Formula & System & Theory & Remark & Result \\
\hline
H-terminated Si(100)-(2×1), one H per dimer atom, with 3.4 HF per nm² adsorbed & 1.18 nm² surface cell & r2SCAN+rVV10 & a rebuilt layer, which a real surface needn't reach & mean Bader charge of added F bonded to 1 Si -0.87 e; ⟨d(F–Si)⟩ for added F bonded to 1 Si 1.589 angstrom \\
(0001) face of low quartz (SiO₂), initially adsorbate-free and closed by Si–O–Si linkages, with HCl adsorbed to an areal density of 7.0 nm⁻² & 1.44 nm² surface cell & r2SCAN+rVV10 & a rebuilt layer, which a real surface needn't reach & mean Bader charge of added Cl bonded to 1 Si -0.78 e; ⟨d(Cl–Si)⟩ for added Cl bonded to 1 Si 2.063 angstrom \\
aminated monoclinic HfO2(001), with 3.8 bridging NH2 and 3.8 bridging OH per nm², after replacing 1.9 NH2 per nm² by Br & 1.05 nm² surface cell & r2SCAN+rVV10 & a rebuilt layer, which a real surface needn't reach; the starting surface has a lower form & mean Bader charge of added Br bonded to 1 Hf -0.69 e; ⟨d(Br–Hf)⟩ for added Br bonded to 1 Hf 2.646 angstrom \\